Simulation summary

With PBEsol+D3(BJ), we obtain for the (001) surface of orthorhombic CsAgSe4 (cesium silver selenide) (space group P212121, no. 19) (thickness t = 13.9 Å) an E_vac − E_VBM of 3.77 eV.
With HSE03, we obtain for the (100) surface of orthorhombic TlIn4I5 (thallium indium iodide) (space group Immm, no. 71) (thickness t = 9.6 Å) an E_vac − E_VBM of 5.27 eV.
With HSEsol+SOC, we obtain for the (100) surface of monoclinic AgVF6 (silver vanadium fluoride) (space group C2/m, no. 12) (thickness t = 3.9 Å) an E_vac − E_VBM of 8.55 eV.
With GGA-PBEsol, we obtain for the (11-20) rhombohedral CdGaSbSe surface (space group R3m, no. 160) (thickness t = 10.8 Å) an E_vac − E_VBM of 5.03 eV.
Calculations on the (11-20) surface of hexagonal LiBeAs (lithium beryllium arsenide) (space group P63mc, no. 186) (thickness t = 9.6 Å) with GGA-PBEsol yield an E_vac − E_VBM of 4.01 eV.
With LDA, we obtain for a slab cut parallel to the (010) plane of In5P4Sb (film thickness ~11 Å, {110}-oriented with respect to the parent cubic axes, As in place of the outermost P) an E_vac − E_VBM of 4.71 eV.
With LDA, we obtain for the (010) orthorhombic Rb2Au2SeTe surface (space group Amm2, no. 38) (thickness t = 7.0 Å) (remark: doubtful: the cells may differ in a second way, such as a distortion that only some of them made, so their differences needn't come from the stated change) an E_vac − E_VBM of 4.65 eV.
Calculations on the (001) cubic strontium nitride fluoride surface (space group Fd-3m, no. 227) (thickness t = 5.3 Å) with HSE yield an E_vac − E_VBM of 2.74 eV.
With r2SCAN+D4, we obtain for the (101) surface of BeCu2I4 (space group I-42m) (15.8 Å film) an E_vac − E_VBM of 5.40 eV.
Calculations on the (100) tetragonal InGa2As2Sb surface (space group I-4m2, no. 119) (thickness t = 10.5 Å) with LDA yield an E_vac − E_VBM of 4.70 eV.
Calculations on the (010) monoclinic Sr4SSe3 surface (space group P2/c, no. 13) (thickness t = 8.7 Å) with GGA-PBEsol yield an E_vac − E_VBM of 4.24 eV.
With TM, we obtain for the (100) surface of orthorhombic MgZrN2 (magnesium zirconium nitride) (space group Pnma, no. 62) (thickness t = 9.6 Å) an E_vac − E_VBM of 4.20 eV.